First-principles data

[DFT-r2SCAN] orthorhombic Zn2AgTlAs2Se4S2 (I222, orthorhombic): formation energy = -0.44 eV atom⁻¹
[DFT-PBEsol] Ti6Sb2O (P-3m1): volumetric mass density = 6.52 g/cm3, formation energy ΔEcp relative to the most competing phases = 17 meV atom⁻¹, density of states at the Fermi level = 0.99 per eV per atom
[DFT-r2SCAN] orthorhombic V3B8 (Fmmm, orthorhombic): formation energy = -0.57 eV atom⁻¹
[vdW-DF3-opt2] rhombohedral SnInScSe4 (R3m, rhombohedral): total magnetic moment per atom = 0.00 μB/atom
[DFT-HSE06] trigonal ordered Na0.5Li0.5CuSn2Te2Se (P3m1, trigonal): calculated energy gap = 0.92 eV
[strained cells' levels (r2SCAN, without spin-orbit coupling)] Te7S (P3221), temperature: 600, bands: hse06, carriers: electrons, doping: 19: electron deformation potential = 2.2 eV
[DFT-r2SCAN] tetragonal Zn4Cu3Pd (I4/mmm, tetragonal), (116) facet (remark: perhaps lowered by a distortion): surface energy σ = 1.39 J/m^2
[DFT-r2SCAN] monoclinic In2Cs11O6 (P21/c, monoclinic): volumetric mass density = 3.55 g/cm3, formation energy ΔEcp relative to the most competing phases = 89 meV atom⁻¹, cohesive energy Ec = 2.62 eV atom⁻¹, density of states at the Fermi level = 0.16 per eV per atom